First-principles data

HSE06 hybrid DFT gives a Ga dangling bond (backed by three N) with added SH near the interface of Al2O3 on Al0.25Ga0.75N(0001) (0.8 Å into the Al0.25Ga0.75N from interface 1, the Ga face, (0001), of Al0.25Ga0.75N against Al2O3) (remark: one site in one model; the glass itself may hold the carrier; a lower structure may be missing; the passivant also bonds to other atoms; the passivant doesn't stay bonded at the defect; the defect moves or rebonds away from this site; a nearby site is lower; a lower state of another sort isn't counted; its depth differs with its charge; this method missed its lab check) a defect transition level (+2/+1) above EV of Al0.25Ga0.75N of 0.65 eV. TASK gives an N vacancy with added H near the interface of Si3N4 on the polar faces of Al0.25Ga0.75N (1.2 Å into the amorphous Si3N4 from interface 1, the metal face, (0001), of Al0.25Ga0.75N against Si3N4) (remark: one site in one model; a metastable level in HSE06; the passivant doesn't stay bonded at the defect; its depth differs with its charge; the same calculation in HSE06 missed its lab check) a defect transition level (+2/+1) above EV of Al0.25Ga0.75N of 1.84 eV. r2SCAN meta-GGA gives a Ga vacancy near the interface of SiO2 on the polar faces of Al0.25Ga0.75N (3.9 Å into the Al0.25Ga0.75N from interface 2, the N face, (000-1), of Al0.25Ga0.75N against SiO2, at a site bonded to 4 N) (remark: one site in one model; the same calculation in HSE06 missed its lab check) a defect transition level (0/-1) above EV of Al0.25Ga0.75N of 1.02 eV.